Q: What does r²SCAN+rVV10//rev-vdW-DF2 give for NH adspecies on the Si termination of TaSi2(10-12) (remark: the same calculation in rev-vdW-DF2 missed its lab check; the surface itself rearranges)?
A: The formation energy relative to NH3(g) and H2(g) is -1.13 eV.